Calculated properties

r2SCAN gives La2HgBi4 in I-4m2 (no spin) a crystal density of 9.62 g/cm³, a cohesive energy of 3.22 eV atom⁻¹ and a DOS at the Fermi level of 0.38 per eV per atom.
r2SCAN gives Os4LuLaB4 in F222 a crystal density of 12.51 g/cm³, a decomposition energy ΔEd (compound minus competing phases) of 42 meV/atom, a cohesive energy of 7.04 eV atom⁻¹ and a DOS at the Fermi level of 0.29 per eV per atom.
r2SCAN predicts that Sn2Cu6Ni in P3m1 has a crystal density of 9.28 g/cm³, a decomposition energy ΔEd (compound minus competing phases) of 78 meV/atom, a cohesive energy of 3.81 eV atom⁻¹ and a DOS at the Fermi level of 0.26 per eV per atom.
r2SCAN predicts that ZnPr2O4 in C2/m has a crystal density of 6.26 g/cm³.
r2SCAN gives Mn2YH6 in F-43m a crystal density of 4.63 g/cm³, a decomposition energy ΔEd (compound minus competing phases) of -36 meV/atom and a cohesive energy of 3.11 eV atom⁻¹.
r2SCAN predicts that Pd4Se3S in P42/nmc has a crystal density of 6.84 g/cm³, a decomposition energy ΔEd (compound minus competing phases) of 35 meV/atom and a cohesive energy of 3.74 eV atom⁻¹.
In experiments on SrSi2 (P4332), the density is 3.401 g/cm³ (X-ray). r2SCAN gives strontium disilicide (SrSi2) in Cmmm a crystal density of 3.46 g/cm³, a decomposition energy ΔEd (compound minus competing phases) of 46 meV/atom, a cohesive energy of 4.09 eV atom⁻¹ and a DOS at the Fermi level of 0.37 per eV per atom.
In the lab, Ca2SiO4 (phase not stated) shows a density of 3.27 g/cm³. r2SCAN predicts that K2NiF4-type dicalcium silicate has a crystal density of 3.86 g/cm³, a decomposition energy ΔEd (compound minus competing phases) of 153 meV/atom and a cohesive energy of 6.06 eV atom⁻¹.
r2SCAN predicts that Bi2NiU in P4/nmm has a crystal density of 12.20 g/cm³, a decomposition energy ΔEd (compound minus competing phases) of 33 meV/atom, a cohesive energy of 3.93 eV atom⁻¹ and a DOS at the Fermi level of 0.70 per eV per atom.
r2SCAN predicts that Cu3NaS2 in P21/m has a crystal density of 3.29 g/cm³, a decomposition energy ΔEd (compound minus competing phases) of 88 meV/atom and a cohesive energy of 3.57 eV atom⁻¹.
r2SCAN gives AlBeRh2 in P4/mmm a crystal density of 8.45 g/cm³, a decomposition energy ΔEd (compound minus competing phases) of -12 meV/atom, a cohesive energy of 5.50 eV atom⁻¹ and a DOS at the Fermi level of 0.22 per eV per atom.
r²SCAN+rVV10 gives CdBiO2I in P4mm a crystal density of 7.02 g/cm³ and a cohesive energy of 3.38 eV atom⁻¹.
r2SCAN predicts that SrMnBiF in P4/nmm has a crystal density of 6.67 g/cm³, a decomposition energy ΔEd (compound minus competing phases) of -31 meV/atom and a cohesive energy of 3.97 eV atom⁻¹.
r2SCAN predicts that Bi2Cd2K in Pnma (no spin) has a crystal density of 6.87 g/cm³, a cohesive energy of 1.73 eV atom⁻¹ and a DOS at the Fermi level of 0.388 per eV per atom.
r²SCAN+U predicts that Cr2NaKO4 in R-3m has a crystal density of 4.31 g/cm³ and a decomposition energy ΔEd (compound minus competing phases) of 4 meV/atom.
r2SCAN predicts that LiLuPb in Pnma has a crystal density of 9.55 g/cm³, a cohesive energy of 3.48 eV atom⁻¹ and a DOS at the Fermi level of 0.16 per eV per atom.
r2SCAN predicts that Lu2ZnS4 in Fd-3m has a crystal density of 5.76 g/cm³, a decomposition energy ΔEd (compound minus competing phases) of 24 meV/atom and a cohesive energy of 5.05 eV atom⁻¹.
In the lab, Ba(OH)2 (phase not stated) shows a density of 4.5 g/cm³ (powder, relative density). r2SCAN gives Ba(OH)2 in Cc a crystal density of 4.62 g/cm³, a decomposition energy ΔEd (compound minus competing phases) of 23 meV/atom and a cohesive energy of 4.39 eV atom⁻¹.
r2SCAN gives NiLu in Cmcm a crystal density of 10.54 g/cm³, a cohesive energy of 4.94 eV atom⁻¹ and a DOS at the Fermi level of 0.63 per eV per atom.
r2SCAN gives Rh2KTe2 in I4/mmm (no spin) a crystal density of 6.61 g/cm³, a cohesive energy of 3.78 eV atom⁻¹ and a DOS at the Fermi level of 0.86 per eV per atom.
r2SCAN predicts that BiPdLaSb in P4/nmm has a crystal density of 8.87 g/cm³, a decomposition energy ΔEd (compound minus competing phases) of 14 meV/atom, a cohesive energy of 4.15 eV atom⁻¹ and a DOS at the Fermi level of 0.62 per eV per atom.
r2SCAN gives NbNBr in Pmmn a crystal density of 5.08 g/cm³, a decomposition energy ΔEd (compound minus competing phases) of 10 meV/atom, a cohesive energy of 5.34 eV atom⁻¹ and a DOS at the Fermi level of 0.24 per eV per atom.
When BeI2 (phase not stated) is measured, the density is 4.2 g/cm³ (293 K). r²SCAN+U+rVV10 gives beryllium iodide (BeI2) in P42/nmc a crystal density of 4.66 g/cm³.
r2SCAN predicts that TcPbO3 in R-3c has a crystal density of 9.29 g/cm³ and a cohesive energy of 5.02 eV atom⁻¹.
r²SCAN+rVV10 predicts that ThNTe in P4/nmm has a crystal density of 9.26 g/cm³, a cohesive energy of 6.15 eV atom⁻¹ and a DOS at the Fermi level of 0.489 per eV per atom.
PBE gives SnMn2LiSe4 in I-42m a crystal density of 4.37 g/cm³, a decomposition energy ΔEd (compound minus competing phases) of 59 meV/atom, a cohesive energy of 3.43 eV atom⁻¹ and a DOS at the Fermi level of 0.66 per eV per atom.
As measured, In3Th (Pm-3m) has a density of 9.25 g/cm³ (L12, 298 K, X-ray powder diffraction). r2SCAN predicts that In3Th in Pm-3m has a crystal density of 9.08 g/cm³, a decomposition energy ΔEd (compound minus competing phases) of -127 meV/atom, a cohesive energy of 3.74 eV atom⁻¹ and a DOS at the Fermi level of 0.57 per eV per atom.
r²SCAN+rVV10 gives Bi2Y2Te3 in R-3m a crystal density of 6.64 g/cm³, a decomposition energy ΔEd (compound minus competing phases) of 71 meV/atom, a cohesive energy of 4.17 eV atom⁻¹ and a DOS at the Fermi level of 0.26 per eV per atom.
r2SCAN gives PtCd3Zn in Cmcm a crystal density of 8.74 g/cm³, a decomposition energy ΔEd (compound minus competing phases) of 32 meV/atom, a cohesive energy of 2.33 eV atom⁻¹ and a DOS at the Fermi level of 0.21 per eV per atom.
Experiment gives CrN (B1, Fm-3m) a density of 6.1 g/cm³ (X-ray density). Experiment gives CrN (rock-salt, Fm-3m) a cohesive energy of 5.15 eV per atom. r2SCAN gives chromium nitride (CrN) in R-3m a crystal density of 6.14 g/cm³, a decomposition energy ΔEd (compound minus competing phases) of 24 meV/atom and a cohesive energy of 4.98 eV atom⁻¹.
r2SCAN gives ReFeLaO6 in P1 a crystal density of 6.90 g/cm³, a decomposition energy ΔEd (compound minus competing phases) of 82 meV/atom, a cohesive energy of 5.95 eV atom⁻¹ and a DOS at the Fermi level of 0.19 per eV per atom.
r²SCAN+U gives Mo2Hf2I5Cl9 in P1 a crystal density of 3.89 g/cm³.